Relaxed structures from a DFT study of Ti(CH3CH(CH3)O)4 adsorbed on Si-terminated C54-TiSi2(111) precovered with 2.8 CH3CH(CH3)O per nm²

They can include metastable forms and reference structures, such as a clean host or a free molecule. Learned potentials proposed many of the starting structures, and made any amorphous part.

A slab (C27H63O9Si64Ti33), relaxed in rev-vdW-DF2 with the first 40 atoms held:
196
Lattice="13.9682 0 0 -5.9337 13.0041 0 0 0 32.5" pbc="T T F"
Si 10.981 0.555 6
Si 1.509 2.181 6
Si 6.006 3.806 6
Si 10.502 5.432 6
Si 1.03 7.057 6
Si 5.526 8.683 6
Si -3.946 10.308 6
Si 0.551 11.934 6
Si 8.08 1.548 6.934
Si -1.392 3.174 6.934
Si 3.104 4.799 6.934
Si 7.601 6.425 6.934
Si -1.871 8.05 6.934
Si 2.625 9.676 6.934
Si 7.122 11.301 6.934
Si -2.35 12.927 6.934
Ti 13.449 0.798 7.256
Ti 3.977 2.423 7.256
Ti 8.473 4.049 7.256
Ti -0.999 5.674 7.256
Ti 3.498 7.3 7.256
Ti 7.994 8.925 7.256
Ti -1.478 10.551 7.256
Ti 3.019 12.176 7.256
Ti 6.051 0.165 8.19
Ti 10.548 1.791 8.19
Ti 1.076 3.416 8.19
Ti 5.572 5.042 8.19
Ti 10.068 6.667 8.19
Ti 0.597 8.293 8.19
Ti 5.093 9.918 8.19
Ti -4.379 11.544 8.19
Si 1.948 1.04 8.512
Si 6.445 2.666 8.512
Si 10.941 4.291 8.512
Si 1.469 5.917 8.512
Si 5.965 7.542 8.512
Si -3.506 9.168 8.512
Si 0.99 10.793 8.512
Si 5.486 12.419 8.512
Si 8.486 0.443 9.441
Si 3.543 3.702 9.447
Si 3.034 8.585 9.443
Si -1.946 11.83 9.438
Si 12.996 2.071 9.453
Si 8.017 5.326 9.457
Si -1.426 6.945 9.453
Si 7.562 10.19 9.46
Si 4.331 1.292 9.711
Si 8.829 2.912 9.717
Si -0.641 4.544 9.722
Si 3.85 6.175 9.744
Si 8.361 7.791 9.737
Si -1.131 9.412 9.735
Si 3.37 11.054 9.7
Si 7.868 12.66 9.739
Si 1.426 2.287 10.535
Si 10.422 5.529 10.543
Si 5.435 8.765 10.529
Si 0.43 12.046 10.53
Si 10.933 0.67 10.554
Si 5.938 3.908 10.552
Si 0.995 7.163 10.669
Si -3.981 10.411 10.663
Ti 1.327 9.69 11.042
Ti -3.648 12.938 11.04
Ti 6.817 1.518 11.12
Ti 11.296 3.157 11.098
Ti 1.849 4.753 11.108
Ti 6.334 6.397 11.147
Ti -3.125 8.006 11.109
Ti 5.841 11.264 11.093
Ti 3.9 2.536 11.889
Ti 8.4 4.135 11.894
Ti -1.035 5.767 11.914
Ti 7.961 9.016 11.926
Ti 2.921 12.265 11.885
Ti 13.392 0.847 11.967
Ti 3.332 7.394 11.994
Ti -1.613 10.618 11.977
Si 4.722 0.189 12.182
Si 9.265 1.793 12.226
Si -0.272 3.388 12.193
Si 4.229 5.045 12.236
Si 8.726 6.656 12.235
Si -0.646 8.239 12.192
Si 3.74 9.932 12.159
Si 8.35 11.484 12.191
Si 10.986 0.215 12.876
Si 1.648 1.999 12.889
Si 6.111 3.654 12.913
Si 10.632 5.295 12.904
Si 5.629 8.594 12.875
Si 0.658 11.786 12.879
Si 1.044 6.095 13.421
Si -3.905 9.363 13.441
O 2.164 7.403 13.714
O -2.743 10.658 13.709
O 12.236 0.632 13.97
H 2.499 9.264 14.485
H -2.09 12.424 14.495
H 0.194 3.623 14.808
H 7.335 12.06 14.823
H -4.525 12.334 14.779
O 1.281 5.391 14.916
C 2.249 8.273 14.907
O -3.699 8.554 14.874
C -2.547 11.504 14.904
H 8.465 1.154 15.037
H 0.099 8.582 14.952
H 4.316 7.695 15.233
H 7.607 7.864 15.19
H 4.935 11.543 15.153
C 6.665 12.868 15.168
H -0.622 10.647 15.329
H -1.321 5.483 15.513
C -3.867 11.882 15.534
H 6.326 0.028 15.57
H 0.216 1.278 15.555
C 0.531 4.356 15.57
H 6.57 4.629 15.606
C 0.926 8.354 15.641
H 7.842 9.577 15.597
H 7.303 2.305 15.738
H 9.437 6.146 15.767
C 3.374 7.78 15.796
C -1.57 10.841 15.849
H 2.398 11.624 15.802
C 5.436 12.262 15.821
C 8.046 8.548 15.932
C 7.914 1.417 15.954
H 2.33 3.225 16.024
H -4.375 11.023 15.999
H 10.651 0.043 16.1
C 13.334 0.822 16.081
C 9.538 8.288 16.079
C -0.702 4.943 16.246
H 3.116 6.796 16.211
H 0.703 7.419 16.167
H -1.963 9.887 16.228
H 6.228 6.241 16.274
H -3.677 12.63 16.317
C 7.034 0.255 16.395
H 12.653 1.623 16.41
H 4.202 4.81 16.366
H 0.987 9.165 16.38
C 1.474 3.677 16.548
C 6.314 5.174 16.528
C 9.835 6.858 16.508
H -3.05 6.702 16.595
H 3.527 8.492 16.623
H 8.643 1.671 16.742
H -1.315 4.141 16.686
H -1.362 11.516 16.695
H 5.734 11.724 16.734
C 1.905 12.003 16.711
H 7.542 8.39 16.899
H -4.025 8.975 16.851
H 13.714 0.293 16.969
H 0.951 2.894 17.114
C 5.004 4.668 17.116
H -0.414 5.637 17.052
H 1.242 11.222 17.11
H 7.136 5.05 17.25
H 1.859 4.417 17.268
O 5.081 3.271 17.365
O 6.263 0.599 17.538
H 9.369 6.647 17.483
H 2.673 12.22 17.47
H 2.696 1.172 17.971
H 4.542 6.48 18.232
H 8.975 3.575 18.41
C 4.636 5.398 18.406
Ti 5.59 1.972 18.512
H 3.682 5.024 18.807
H -2.499 11.916 18.774
H -4.259 12.133 18.989
C 2.825 0.977 19.057
H 8.978 1.097 19.139
H 5.417 5.231 19.164
C -3.267 12.486 19.315
O 4.129 1.383 19.448
H 0.773 1.534 19.523
C 8.849 3.854 19.468
H 8.293 4.801 19.514
H 1.946 2.877 19.627
O 6.795 2.613 19.693
C 1.798 1.806 19.822
H 9.845 4.015 19.907
C 8.837 1.422 20.181
C 8.101 2.757 20.221
H -3.157 12.278 20.39
H 8.262 0.649 20.709
H 9.825 1.511 20.658
H 1.907 1.63 20.903
H 7.983 3.068 21.278

A slab (C27H63O9Si64Ti33), relaxed in rev-vdW-DF2 with the first 40 atoms held:
196
Lattice="13.9682 0 0 -5.9337 13.0041 0 0 0 32.5" pbc="T T F"
Si 10.981 0.555 6
Si 1.509 2.181 6
Si 6.006 3.806 6
Si 10.502 5.432 6
Si 1.03 7.057 6
Si 5.526 8.683 6
Si -3.946 10.308 6
Si 0.551 11.934 6
Si 8.08 1.548 6.934
Si -1.392 3.174 6.934
Si 3.104 4.799 6.934
Si 7.601 6.425 6.934
Si -1.871 8.05 6.934
Si 2.625 9.676 6.934
Si 7.122 11.301 6.934
Si -2.35 12.927 6.934
Ti 13.449 0.798 7.256
Ti 3.977 2.423 7.256
Ti 8.473 4.049 7.256
Ti -0.999 5.674 7.256
Ti 3.498 7.3 7.256
Ti 7.994 8.925 7.256
Ti -1.478 10.551 7.256
Ti 3.019 12.176 7.256
Ti 6.051 0.165 8.19
Ti 10.548 1.791 8.19
Ti 1.076 3.416 8.19
Ti 5.572 5.042 8.19
Ti 10.068 6.667 8.19
Ti 0.597 8.293 8.19
Ti 5.093 9.918 8.19
Ti -4.379 11.544 8.19
Si 1.948 1.04 8.512
Si 6.445 2.666 8.512
Si 10.941 4.291 8.512
Si 1.469 5.917 8.512
Si 5.965 7.542 8.512
Si -3.506 9.168 8.512
Si 0.99 10.793 8.512
Si 5.486 12.419 8.512
Si 8.483 0.459 9.446
Si 12.981 2.075 9.444
Si 7.996 5.318 9.448
Si -1.437 6.965 9.446
Si -1.947 11.839 9.439
Si 3.527 3.72 9.473
Si 3.043 8.601 9.469
Si 7.543 10.192 9.453
Si 4.33 1.3 9.736
Si 8.846 2.903 9.745
Si -0.651 4.544 9.727
Si 8.352 7.795 9.694
Si -1.133 9.442 9.737
Si 3.392 11.04 9.744
Si 7.866 12.658 9.708
Si 3.847 6.197 9.762
Si 10.861 0.625 10.491
Si 1.462 2.339 10.546
Si 5.905 3.884 10.509
Si 10.458 5.535 10.55
Si 0.968 7.187 10.516
Si 5.395 8.737 10.499
Si 0.466 12.032 10.552
Si -3.971 10.415 10.709
Ti -3.649 12.941 11.045
Ti 6.798 1.522 11.127
Ti 11.292 3.123 11.146
Ti 1.824 4.82 11.106
Ti -3.156 8.011 11.059
Ti 5.827 11.245 11.124
Ti 6.345 6.373 11.164
Ti 1.369 9.665 11.154
Ti 2.914 12.352 11.831
Ti 13.34 0.842 11.878
Ti 8.391 4.131 11.874
Ti -1.057 5.733 11.949
Ti 7.974 8.999 11.872
Ti 3.888 2.545 11.951
Ti 3.406 7.487 11.967
Ti -1.585 10.647 11.974
Si 4.692 0.164 12.18
Si -0.184 3.365 12.167
Si 8.806 6.639 12.186
Si -0.769 8.282 12.17
Si 8.312 11.498 12.187
Si 4.176 5.103 12.48
Si 8.964 1.784 12.691
Si 11.048 0.39 12.798
Si 1.522 1.699 12.85
Si 6.119 3.671 12.834
Si 5.598 8.826 12.801
Si 3.511 10.089 12.79
Si 10.549 5.057 12.888
Si 1.114 6.919 12.853
Si 0.697 11.832 12.908
Si -4.317 9.636 13.599
O -2.755 10.342 13.811
O 2.727 2.19 13.949
O -2.12 5.453 13.958
O 3.824 5.975 13.95
O 8.838 1.596 14.509
O 3.246 10.452 14.546
H -1.938 7.412 14.581
H 0.914 8.986 14.619
H 8.959 3.628 14.711
H -1.341 11.463 14.734
H 2.862 4.052 14.803
H -3.195 12.936 14.795
H 6.471 5.527 14.871
Ti 3.09 12.551 14.872
H 7.209 12.901 14.882
H 0.476 3.399 15.047
H 7.344 7.558 14.988
H 3.222 8.471 14.999
C 2.626 3.032 15.139
C -2.084 6.422 15.054
H 4.832 7.335 15.107
C -2.285 10.992 15.058
C 4.457 6.3 15.208
H 9.732 6.623 15.163
O 9.358 9.302 15.213
H 11.183 2.743 15.288
H 0.034 6.044 15.328
C 9.015 2.751 15.387
H 7.43 10.029 15.379
H 5.324 4.35 15.549
C 2.859 9.397 15.471
H -4.289 11.712 15.483
C -3.256 12.08 15.479
H 4.621 2.339 15.589
C 5.627 5.402 15.563
C 1.347 9.323 15.574
C 1.231 2.998 15.739
H -1.322 9.176 15.714
O 4.656 12.583 15.746
C 10.582 6.413 15.826
H 0.928 10.308 15.799
C 12.945 0.075 15.95
H 6.914 2.748 15.852
C -0.892 6.072 15.924
C 8.112 9.348 15.925
H 0.955 1.967 16.008
C 10.382 2.704 16.044
H 2.465 6.746 15.98
C 7.471 7.976 15.995
H 12.737 1.146 16.085
C 3.668 2.509 16.111
C -1.946 9.975 16.136
H 6.038 11.178 16.226
O 1.834 12.465 16.18
H 10.423 5.444 16.317
C 3.388 6.246 16.3
H -0.67 12.968 16.306
C 7.875 2.833 16.377
H -1.04 5.086 16.391
H 1.046 8.615 16.362
C 5.841 12.243 16.447
H 3.337 1.555 16.541
H 6.478 8.058 16.464
H -3.015 12.422 16.497
H 7.916 12.827 16.522
H 10.488 1.779 16.623
H 3.137 5.208 16.553
H 5.973 5.64 16.582
H 10.606 7.198 16.595
H 8.078 7.287 16.6
H -2.841 9.534 16.584
H 1.215 3.608 16.656
H 10.501 3.553 16.731
H -0.774 6.824 16.721
H 4.645 9.53 16.696
C 3.553 9.612 16.804
H 3.835 3.215 16.938
H 7.906 3.803 16.898
H -1.361 10.479 16.921
H 7.946 2.033 17.123
H 3.761 6.73 17.216
H 3.317 10.609 17.194
C 5.733 0.112 17.288
C 8.382 9.878 17.331
H 8.826 10.881 17.321
H 5.926 1.185 17.414
C 1.088 12.309 17.375
H 3.216 8.867 17.539
H 0.819 11.237 17.452
H 9.072 9.199 17.857
H 7.444 9.915 17.906
C 5.638 12.412 17.952
H -0.905 12.797 18.072
H 11.297 0.446 18.192
H 4.853 11.746 18.33
H 6.573 12.175 18.481
H 8.194 0.695 18.584
C 1.905 12.66 18.616
H 2.776 12.003 18.724
H 1.276 12.541 19.512

A slab (C27H63O9Si64Ti33), relaxed in rev-vdW-DF2 with the first 40 atoms held:
196
Lattice="13.9682 0 0 -5.9337 13.0041 0 0 0 32.5" pbc="T T F"
Si 10.981 0.555 6
Si 1.509 2.181 6
Si 6.006 3.806 6
Si 10.502 5.432 6
Si 1.03 7.057 6
Si 5.526 8.683 6
Si -3.946 10.308 6
Si 0.551 11.934 6
Si 8.08 1.548 6.934
Si -1.392 3.174 6.934
Si 3.104 4.799 6.934
Si 7.601 6.425 6.934
Si -1.871 8.05 6.934
Si 2.625 9.676 6.934
Si 7.122 11.301 6.934
Si -2.35 12.927 6.934
Ti 13.449 0.798 7.256
Ti 3.977 2.423 7.256
Ti 8.473 4.049 7.256
Ti -0.999 5.674 7.256
Ti 3.498 7.3 7.256
Ti 7.994 8.925 7.256
Ti -1.478 10.551 7.256
Ti 3.019 12.176 7.256
Ti 6.051 0.165 8.19
Ti 10.548 1.791 8.19
Ti 1.076 3.416 8.19
Ti 5.572 5.042 8.19
Ti 10.068 6.667 8.19
Ti 0.597 8.293 8.19
Ti 5.093 9.918 8.19
Ti -4.379 11.544 8.19
Si 1.948 1.04 8.512
Si 6.445 2.666 8.512
Si 10.941 4.291 8.512
Si 1.469 5.917 8.512
Si 5.965 7.542 8.512
Si -3.506 9.168 8.512
Si 0.99 10.793 8.512
Si 5.486 12.419 8.512
Si 8.489 0.462 9.44
Si 12.998 2.066 9.44
Si -1.48 6.949 9.428
Si 3.062 8.583 9.441
Si -1.932 11.831 9.437
Si 3.522 3.711 9.451
Si 8.034 5.309 9.462
Si 7.54 10.185 9.451
Si 4.329 1.296 9.735
Si 8.839 2.922 9.718
Si -0.653 4.55 9.73
Si 3.86 6.172 9.742
Si 8.356 7.768 9.721
Si -1.133 9.427 9.693
Si 3.37 11.059 9.723
Si 7.866 12.663 9.714
Si 10.872 0.624 10.55
Si 1.487 2.307 10.587
Si 5.9 3.908 10.556
Si 0.982 7.18 10.552
Si 5.449 8.765 10.557
Si -4.032 10.415 10.553
Si 0.505 12.072 10.585
Si 10.465 5.517 10.691
Ti -3.161 8.045 11.039
Ti 6.785 1.552 11.067
Ti 11.321 3.102 11.104
Ti 1.827 4.813 11.113
Ti 6.326 6.39 11.116
Ti 1.353 9.668 11.051
Ti 5.843 11.26 11.11
Ti -3.602 12.899 11.115
Ti 13.349 0.844 11.911
Ti 8.446 4.137 11.917
Ti 7.94 8.979 11.89
Ti -1.59 10.604 11.898
Ti 3.913 2.494 11.968
Ti -1.15 5.713 12.002
Ti 3.42 7.393 11.954
Ti 2.909 12.259 11.96
Si -0.686 8.25 12.116
Si 4.81 0.112 12.187
Si 9.183 1.765 12.194
Si -0.177 3.346 12.169
Si 4.259 5.023 12.218
Si 8.816 6.622 12.195
Si 3.786 9.905 12.168
Si 8.264 11.501 12.181
Si 11.094 0.384 12.906
Si 1.553 1.661 12.928
Si 6.183 3.669 12.911
Si 1.067 6.664 12.899
Si 5.676 8.52 12.916
Si -3.833 10.091 12.926
Si 0.565 11.34 12.905
Si 10.473 4.457 13.45
O -2.334 5.729 13.721
O 2.315 7.285 13.917
O 1.778 12.012 13.899
O 2.785 2.271 13.955
H 2.663 9.242 14.476
H 2.62 4.222 14.631
H -1.679 7.451 14.59
H 7.838 0.865 14.784
H 9.791 1.904 14.872
O 10.766 3.729 14.919
H 9.82 7.393 14.864
H 0.243 8.813 14.946
C -2.159 6.527 14.958
C 2.363 8.302 14.977
H 5.48 0.17 15.081
C 2.661 3.209 15.078
H 7.984 10.044 15.097
H 5.98 11.473 15.066
C 1.699 12.833 15.112
H 0.489 3.061 15.244
H -5.63 12.519 15.2
H 4.816 3.206 15.324
H -0.269 5.564 15.414
H 4.387 7.685 15.417
H 3.771 12.363 15.521
C 10.17 2.633 15.615
H 7.723 6.079 15.553
C 10.476 6.877 15.583
H 5.991 5.713 15.72
C 1.023 8.494 15.654
C 0.321 12.761 15.744
H 12.088 1.642 15.787
H 8.235 3.591 15.809
C 1.39 2.927 15.862
C 3.908 3.057 15.928
C -1.227 5.794 15.907
H 6.579 7.394 15.9
C 3.439 7.859 15.945
H 9.963 5.985 15.968
H 5.644 9.972 15.967
C 7.718 10.61 16.013
C 6.225 10.906 15.979
H 0.053 11.721 15.991
C 2.797 12.328 16.028
C 6.812 6.337 16.11
H -4.337 11.644 16.062
C -5.412 11.882 16.073
H -1.682 4.855 16.242
H 0.705 7.571 16.156
H 1.4 1.897 16.253
H 2.595 11.284 16.32
C 11.27 1.98 16.442
H 3.943 2.053 16.378
H 3.142 6.923 16.447
H -3.323 7.55 16.437
H 1.122 9.278 16.422
C 9.006 3.141 16.455
H 6.256 0.343 16.676
H 1.321 3.62 16.715
H 3.904 3.805 16.736
H 3.603 8.63 16.714
H -1.032 6.426 16.787
H -2.464 10.29 16.931
H 5.927 11.502 16.857
H 2.85 12.938 16.942
H 10.885 1.11 16.994
H 8.546 2.319 17.026
H -5.643 12.448 16.99
O 8.022 9.78 17.12
H 11.675 2.7 17.171
H 9.356 3.902 17.171
H -1.472 8.868 17.35
C 6.997 6.134 17.61
C -1.837 9.837 17.717
H 7.337 5.095 17.793
H -0.969 10.491 17.893
H 4.938 5.636 18.094
O 8.024 6.986 18.092
H 5.323 7.375 18.209
C 5.709 6.362 18.395
Ti 8.449 8.712 18.481
O -3.715 8.765 18.777
H -3.772 11.497 18.819
H 5.133 10.016 18.864
C -2.638 9.657 19.005
H 6.976 11.819 19.07
H 5.892 6.252 19.474
C -3.133 10.99 19.559
H -1.984 9.181 19.763
H -2.285 11.651 19.797
O 7.518 9.31 19.921
C 5.174 9.886 19.957
H 4.908 8.848 20.197
C 6.97 11.655 20.159
H 4.428 10.553 20.417
C 6.575 10.213 20.469
H -3.718 10.83 20.476
H 7.973 11.876 20.549
H 6.257 12.358 20.615
H 6.594 10.067 21.567

A slab (C27H63O9Si64Ti33), relaxed in rev-vdW-DF2 with the first 40 atoms held:
196
Lattice="13.9682 0 0 -5.9337 13.0041 0 0 0 32.5" pbc="T T F"
Si 10.981 0.555 6
Si 1.509 2.181 6
Si 6.006 3.806 6
Si 10.502 5.432 6
Si 1.03 7.057 6
Si 5.526 8.683 6
Si -3.946 10.308 6
Si 0.551 11.934 6
Si 8.08 1.548 6.934
Si -1.392 3.174 6.934
Si 3.104 4.799 6.934
Si 7.601 6.425 6.934
Si -1.871 8.05 6.934
Si 2.625 9.676 6.934
Si 7.122 11.301 6.934
Si -2.35 12.927 6.934
Ti 13.449 0.798 7.256
Ti 3.977 2.423 7.256
Ti 8.473 4.049 7.256
Ti -0.999 5.674 7.256
Ti 3.498 7.3 7.256
Ti 7.994 8.925 7.256
Ti -1.478 10.551 7.256
Ti 3.019 12.176 7.256
Ti 6.051 0.165 8.19
Ti 10.548 1.791 8.19
Ti 1.076 3.416 8.19
Ti 5.572 5.042 8.19
Ti 10.068 6.667 8.19
Ti 0.597 8.293 8.19
Ti 5.093 9.918 8.19
Ti -4.379 11.544 8.19
Si 1.948 1.04 8.512
Si 6.445 2.666 8.512
Si 10.941 4.291 8.512
Si 1.469 5.917 8.512
Si 5.965 7.542 8.512
Si -3.506 9.168 8.512
Si 0.99 10.793 8.512
Si 5.486 12.419 8.512
Si 8.494 0.444 9.449
Si 12.991 2.069 9.435
Si 3.526 3.714 9.443
Si -1.465 6.953 9.432
Si 3.044 8.585 9.444
Si 7.531 10.184 9.45
Si -1.925 11.839 9.44
Si 8.031 5.315 9.456
Si 4.328 1.303 9.736
Si 8.835 2.914 9.701
Si -0.656 4.553 9.735
Si 3.852 6.179 9.733
Si 8.355 7.78 9.716
Si -1.123 9.423 9.724
Si 3.38 11.044 9.714
Si 7.866 12.663 9.709
Si 10.901 0.629 10.543
Si 0.455 12.033 10.547
Si 1.473 2.313 10.575
Si 5.9 3.893 10.557
Si 0.98 7.192 10.585
Si 5.417 8.766 10.563
Si -3.98 10.44 10.566
Si 10.471 5.51 10.693
Ti 6.792 1.516 11.112
Ti 11.317 3.1 11.111
Ti 1.827 4.8 11.083
Ti 6.318 6.39 11.112
Ti -3.145 8.05 11.055
Ti 1.344 9.682 11.071
Ti 5.861 11.257 11.131
Ti -3.622 12.928 11.076
Ti 13.354 0.822 11.908
Ti 8.42 4.126 11.876
Ti 7.928 8.948 11.916
Ti 2.942 12.269 11.881
Ti 3.891 2.526 11.965
Ti -1.15 5.71 12.01
Ti 3.4 7.41 11.957
Ti -1.533 10.63 11.95
Si 4.713 0.152 12.196
Si 9.192 1.767 12.169
Si -0.183 3.334 12.163
Si 4.252 5.037 12.202
Si 8.798 6.588 12.166
Si -0.65 8.246 12.162
Si 3.761 9.939 12.243
Si 8.348 11.475 12.181
Si 11.076 0.406 12.908
Si 1.55 1.665 12.912
Si 6.168 3.683 12.91
Si 1.077 6.536 12.922
Si 5.661 8.557 12.926
Si -3.875 9.828 12.9
Si 0.697 11.822 12.903
Si 10.336 4.502 13.487
O -2.357 5.636 13.774
O 2.366 7.207 13.858
O -2.606 10.373 13.926
O 2.781 2.251 13.954
H -1.6 7.332 14.61
H 8.798 2.449 14.652
H 2.553 4.168 14.696
H 1.073 9.418 14.71
H -2.726 12.303 14.672
H 9.892 7.403 14.89
O 10.318 3.827 15.015
C -2.131 6.443 14.994
H 3.388 8.545 14.997
C 2.649 3.145 15.108
C -2.688 11.276 15.084
C 2.525 7.874 15.152
H 4.608 11.712 15.215
H 0.491 2.88 15.319
H 4.805 3.262 15.311
H -4.846 11.174 15.286
H -0.528 11.269 15.292
H -0.304 5.371 15.428
H 6.927 10.861 15.425
C 9.312 2.92 15.514
C 1.305 8.698 15.507
H 12.715 0.318 15.566
H 6.672 6.568 15.599
C 10.532 6.892 15.625
H 10.741 1.32 15.694
H 7.818 4.476 15.709
H 0.424 8.058 15.671
C 1.412 2.779 15.913
C 3.923 3.019 15.922
C -1.234 5.665 15.94
H 3.754 6.24 15.864
H 7.599 8.061 15.886
C -3.942 10.973 15.879
C -1.425 11.085 15.901
H 9.981 6.046 16.057
H 4.634 10.15 16.065
C 4.931 11.207 16.139
C 2.875 6.818 16.185
H -3.957 9.918 16.196
H 1.484 1.74 16.274
C 10.01 1.846 16.322
H 4.032 1.989 16.3
C 8.282 3.689 16.323
H -1.744 4.759 16.294
H 2.028 6.13 16.339
C 6.829 7.399 16.307
H -1.377 10.06 16.301
C 6.441 11.312 16.315
H -3.209 7.604 16.435
H 5.892 7.975 16.381
H 1.5 9.258 16.436
C 6.933 12.744 16.491
H 9.282 1.11 16.695
H 7.487 3.008 16.666
H -1.419 11.791 16.746
H 8.004 12.749 16.728
H 1.329 3.441 16.788
H 3.892 3.706 16.781
H -0.973 6.293 16.808
H -3.977 11.59 16.789
H 4.407 11.664 16.993
H 3.108 7.298 17.149
H 10.54 2.288 17.182
H 8.75 4.148 17.208
H 12.328 0.231 17.316
O 6.834 10.55 17.443
H 8.179 6.304 17.576
H 5.982 5.107 17.658
C 7.24 6.879 17.68
C 6.178 5.977 18.302
H 5.239 6.537 18.43
H -2.629 9.061 18.361
O 7.519 7.949 18.567
H 4.128 9.677 18.763
Ti 7.456 9.727 18.895
H -2.428 11.482 19.142
H 6.505 5.619 19.288
H 10.282 7.928 19.251
O 9.136 10.326 19.295
H 4.872 12.079 19.346
C -2.987 8.769 19.361
C 4.026 9.47 19.841
H -2.123 8.434 19.955
H 4.238 8.405 20.016
C -3.677 9.955 20.031
H 2.986 9.673 20.138
C -2.76 11.168 20.143
O 6.335 10.017 20.3
C 4.753 11.832 20.412
C 4.998 10.342 20.635
H -3.291 12.008 20.612
H -1.871 10.933 20.748
H 3.737 12.114 20.726
H 5.475 12.428 20.988
H -3.993 9.654 21.051
H 4.875 10.118 21.713

A slab (C27H63O9Si64Ti33), relaxed in rev-vdW-DF2 with the first 40 atoms held:
196
Lattice="13.9682 0 0 -5.9337 13.0041 0 0 0 32.5" pbc="T T F"
Si 10.981 0.555 6
Si 1.509 2.181 6
Si 6.006 3.806 6
Si 10.502 5.432 6
Si 1.03 7.057 6
Si 5.526 8.683 6
Si -3.946 10.308 6
Si 0.551 11.934 6
Si 8.08 1.548 6.934
Si -1.392 3.174 6.934
Si 3.104 4.799 6.934
Si 7.601 6.425 6.934
Si -1.871 8.05 6.934
Si 2.625 9.676 6.934
Si 7.122 11.301 6.934
Si -2.35 12.927 6.934
Ti 13.449 0.798 7.256
Ti 3.977 2.423 7.256
Ti 8.473 4.049 7.256
Ti -0.999 5.674 7.256
Ti 3.498 7.3 7.256
Ti 7.994 8.925 7.256
Ti -1.478 10.551 7.256
Ti 3.019 12.176 7.256
Ti 6.051 0.165 8.19
Ti 10.548 1.791 8.19
Ti 1.076 3.416 8.19
Ti 5.572 5.042 8.19
Ti 10.068 6.667 8.19
Ti 0.597 8.293 8.19
Ti 5.093 9.918 8.19
Ti -4.379 11.544 8.19
Si 1.948 1.04 8.512
Si 6.445 2.666 8.512
Si 10.941 4.291 8.512
Si 1.469 5.917 8.512
Si 5.965 7.542 8.512
Si -3.506 9.168 8.512
Si 0.99 10.793 8.512
Si 5.486 12.419 8.512
Si 3.526 3.711 9.437
Si -1.456 6.938 9.447
Si 8.517 0.443 9.463
Si 12.987 2.062 9.456
Si 8.017 5.326 9.455
Si 3.064 8.582 9.46
Si 7.535 10.192 9.467
Si -1.931 11.825 9.455
Si 4.333 1.286 9.732
Si 8.84 2.914 9.723
Si -0.635 4.532 9.725
Si 8.365 7.788 9.733
Si -1.125 9.409 9.708
Si 3.403 11.038 9.738
Si 7.89 12.659 9.727
Si 3.873 6.186 9.757
Si 0.465 12.054 10.512
Si 10.913 0.666 10.566
Si 1.45 2.292 10.585
Si 5.915 3.925 10.552
Si 10.414 5.523 10.592
Si 1.019 7.198 10.594
Si 5.457 8.796 10.623
Si -4.014 10.406 10.587
Ti 6.827 1.526 11.148
Ti 1.851 4.787 11.106
Ti -3.13 8.021 11.113
Ti 1.364 9.691 11.094
Ti -3.616 12.89 11.11
Ti 11.338 3.139 11.173
Ti 6.353 6.398 11.172
Ti 5.885 11.306 11.167
Ti 13.404 0.849 11.902
Ti 3.859 2.522 11.887
Ti 8.326 4.104 11.89
Ti -1.146 5.703 11.899
Ti 7.905 8.964 11.923
Ti -1.548 10.645 11.88
Ti 2.994 12.255 11.901
Ti 3.397 7.399 12
Si -0.684 8.245 12.133
Si 9.28 1.764 12.238
Si -0.142 3.333 12.248
Si 4.296 5.007 12.231
Si 4.659 0.21 12.331
Si 8.865 6.578 12.265
Si 3.928 9.875 12.293
Si 8.377 11.46 12.27
Si 1.014 6.493 12.929
Si 0.649 11.848 12.85
Si 6.05 3.474 13.03
Si 11.108 0.415 13.108
Si 1.684 1.839 13.102
Si 10.608 5.049 13.142
Si -3.784 9.938 13.102
Si 5.694 8.265 13.205
O 2.096 7.34 13.956
H 1.574 9.338 14.195
O 5.793 3.148 14.733
O -3.254 9.791 14.7
O 11.192 0.431 14.801
O 2.045 1.446 14.775
Ti 3.979 2.182 14.839
O 10.487 4.635 14.77
H 9.427 7.372 14.785
O 5.579 7.783 14.827
C 1.688 8.452 14.849
H 12.129 3.384 14.941
H 8.226 4.615 14.948
H -0.482 8.118 14.855
H 2.794 12.33 14.88
H 8.359 2.199 15.15
H 8.279 12.323 15.08
H 5.141 11.408 15.161
H 6.711 5.476 15.335
H -1.087 5.74 15.28
H 6.953 10.079 15.293
H -0.696 1.556 15.447
H -2.894 7.32 15.429
H 3.711 9.046 15.351
C 0.37 8.165 15.549
H -3.988 11.962 15.463
O 4.615 0.674 15.591
C 11.539 4.07 15.577
H 7.475 7.628 15.641
C 10.054 7.665 15.639
H -0.725 11.094 15.645
C 7.411 4.703 15.677
H 1.58 5.098 15.741
C 4.837 12.348 15.651
C 2.805 8.675 15.842
C -3.902 9.167 15.83
C 3.331 12.334 15.842
C -4.882 12.496 15.811
H 7.052 1.263 15.923
C 6.698 3.381 15.86
C 6.489 8.042 15.914
H 9.038 9.557 15.883
C 1.328 0.973 15.958
C 7.626 2.196 15.972
H 0.331 2.874 16.095
O 3.498 3.337 16.142
C -1.523 5.165 16.111
H 0.418 7.229 16.119
C 0.087 1.809 16.176
H 4.029 5.317 16.191
C 6.596 9.531 16.179
H 10.358 2.416 16.307
H 3.059 7.733 16.346
H 0.173 8.986 16.253
H 0.637 12.033 16.326
H 8.949 0.206 16.42
H 3.039 11.432 16.399
H 9.682 7.143 16.535
H 5.601 9.905 16.451
C -0.387 11.678 16.514
H 7.865 5.021 16.629
H 2.477 9.402 16.601
C 10.891 3.285 16.705
H 6.028 3.417 16.732
H -0.706 4.725 16.697
H 2.036 1.149 16.787
C 3.417 4.602 16.777
C 1.968 5.056 16.769
H -2.083 5.848 16.766
H -5.194 12.072 16.78
C -1.323 12.853 16.75
H 8.173 2.235 16.926
H 6.619 12.411 16.906
H -2.351 12.464 16.866
H 5.763 6.292 17
H 7.273 9.733 17.023
C 5.531 12.5 16.998
H -2.129 9.151 17.069
C -3.158 9.541 17.102
H -0.318 1.616 17.182
H 1.871 6.051 17.227
C 5.977 7.35 17.173
H -3.118 10.628 17.247
H 10.186 3.933 17.251
H 11.227 0.481 17.424
H 11.656 2.932 17.412
H 1.363 4.349 17.356
H -0.373 11.021 17.398
H 5.057 7.838 17.53
H 5.178 11.731 17.702
C 4.963 0.651 18
H 6.005 1.002 17.963
H 6.734 7.423 17.97
H -3.666 9.097 17.973
H 4.302 1.524 18.097
C 3.938 4.508 18.21
H 4.986 4.185 18.253
H 3.864 5.489 18.703
H 3.329 3.789 18.78
H 4.842 0.02 18.894
